A magnesium atom occupying a copper lattice site in stannite CuZn<sub>2</sub>InS<sub>4</sub> (at the chemical potential limit most favorable to the defect) was studied in r²SCAN with HSE06 band edges, where its formation energy with Fermi level at valence band top (charge +1) equals -0.80 eV and its formation energy with Fermi level at valence band top (charge 0) equals 1.22 eV. An arsenic monovacancy in chalcopyrite GaAs<sub>0.5</sub>P<sub>0.5</sub> was studied in DD-RSH-CAM (remark: further charges may be stable), where its transition level above valence band (+3/+1) equals 0.10 eV, its transition level below conduction band (+3/+1) equals 2.03 eV, its transition level above valence band (+1/-1) equals 1.06 eV, its transition level below conduction band (+1/-1) equals 1.07 eV, its transition level above valence band (-1/-2) equals 1.87 eV and its transition level below conduction band (-1/-2) equals 0.26 eV. An oxygen atom occupying a nitrogen lattice site in Y<sub>4</sub>N<sub>2</sub>S<sub>3</sub> in Pnnm (at the chemical potential limit most favorable to the defect) was studied in r²SCAN with HSE06 band edges (remark: further charges may be stable), where its formation energy with Fermi level at valence band top (charge +1) equals -1.94 eV and its formation energy with Fermi level at valence band top (charge 0) equals 0.13 eV. Within r²SCAN with HSE06 band edges, a nickel atom occupying a niobium lattice site in stibiocolumbite (NbSbO<sub>4</sub>) (remark: further charges may be stable) is found to have a transition level above valence band (-1/-3) of 0.88 eV and a transition level below conduction band (-1/-3) of 2.84 eV. Within r²SCAN+rVV10, a (130)-oriented surface of Hg<sub>3</sub>Te<sub>2</sub>Se in Imm2 (terminated by half a plane of Hg over Te<sub>2</sub>Se) is found to have a surface energy of 0.23 J/m². A (01-12)-oriented surface of Ba<sub>3</sub>W<sub>2</sub>O<sub>9</sub> in R-3c (terminated by O over BaO, from the bulk band edges) was studied in r²SCAN, where its ionization potential equals 6.33 eV. Within r²SCAN+rVV10 with HSE06 band edges, a tellurium monovacancy in sulvanite-type copper tantalum telluride is found to have a unpaired electrons (charge +1) of 1, a unpaired electrons (charge 0) of 0.00 and a unpaired electrons (charge -1) of 1. Within r²SCAN, a (103)-oriented surface of SCBO (SrCu<sub>2</sub>(BO<sub>3</sub>)<sub>2</sub>) in I-42m (terminated by SrCu2(BO3)2 over O, from the bulk band edges) is found to have an ionization potential of 4.60 eV. A (10-2)-oriented surface of chondrodite Mg<sub>5</sub>Si<sub>2</sub>O<sub>8</sub>F<sub>2</sub> (terminated by F over Mg, from the bulk band edges) was studied in r²SCAN, where its electron affinity equals 0.72 eV. A random alloy of Sc0.733Ca0.267Ge in Cmcm was studied in r²SCAN, where its volume equals 20.3 Å³ per atom. Within r²SCAN with HSE06 band edges, F vacancy in BaZnPF in P4/nmm is found to have a transition level above valence band (+1/0) of 1.21 eV and a transition level below conduction band (+1/0) of 0.01 eV. Interstitial Sb in PbSb2O6-type CaSb2O6 in P-31m was studied in r²SCAN with HSE06 band edges (remark: further charges may be stable), where its transition level above valence band (+3/+1) equals 2.42 eV and its transition level below conduction band (+3/+1) equals 2.36 eV. A (101)-oriented surface of Sc<sub>2</sub>RuIn in P4/mmm (terminated by In over Sc and, on the other side, terminated by Sc over Ru) was studied in r²SCAN, where its mean surface energy equals 1.78 J/m² and its mean tensile surface stress averaged over directions equals 1.6 N/m. Within r²SCAN, Li migration by the interstitial mechanism in TiO2 in I41/amd (anatase, charge +1) is found to have a migration barrier (in all three dimensions) of 0.56 eV. Within r²SCAN, a (0001)-oriented surface of BaTa<sub>2</sub>V<sub>2</sub>O<sub>11</sub> in R-3m (terminated by half a plane of Ba over O) is found to have an outer atoms move out from slab middle (Ba) of -0.31 Å. Within r²SCAN, a random alloy of Zr0.75Mg0.25 in P63/mmc is found to have a volume of 23.0 Å³ per atom. Within r²SCAN+rVV10 with HSE06 band edges, a magnesium atom occupying a copper lattice site in Cu<sub>2</sub>SiTe<sub>3</sub> in Cc (4a site at x = 0, y = 0.09, z = 0, growth conditions giving the lowest defect formation energy) is found to have a formation energy with Fermi level in mid gap of 1.06 eV. A vanadium monovacancy in columbite-type zinc metavanadate (at the chemical potential limit most favorable to the defect) was studied in r²SCAN with HSE06 band edges, where its formation energy with Fermi level in mid gap equals 5.71 eV. Within r²SCAN, the (001) surface of IrSbS in Pca21 (ending in S over Ir, from the bulk band edges) is found to have an electron affinity of 4.24 eV. Within r²SCAN, a random alloy of Cu<sub>2</sub>Hg<sub>0.75</sub>Mn<sub>0.25</sub>GeS<sub>4</sub> in Pmn2<sub>1</sub> is found to have a mixing energy of 1.3 meV/atom, an interaction parameter of 0.055 eV per shared site, a net spin moment of 0.00 μB/atom, a density of 5.19 g/cm³ and a volume above Vegard's law of 0.0 %. Within r²SCAN, a random alloy of Ta<sub>2</sub>B<sub>0.25</sub>Co<sub>0.75</sub> in I4/mcm is found to have a volume of 14.9 Å³ per atom. A (20-1)-oriented surface of Sr<sub>2</sub>Mg(BO<sub>3</sub>)<sub>2</sub> in C2/m (terminated by BO over Sr, from the bulk band edges) was studied in HSE, where its electron affinity equals 0.30 eV. NaNbOBr4 in C2 was studied in r²SCAN+rVV10, where its layer thickness between outermost nuclei equals 3.91 Å, its layer spacing in the crystal equals 6.36 Å and its shortest contact between layers equals 3.79 Å. copper germanate (CuGeO<sub>3</sub>) in C2/m was studied in r²SCAN+rVV10, where its formation energy equals -1.37 eV per atom.